Simulation summary

We ran DFT-PBEsol on tetragonal LuIrSi3 in I4mm (remark: without LO-TO splitting) and found that its top optical phonon is 446 cm⁻¹.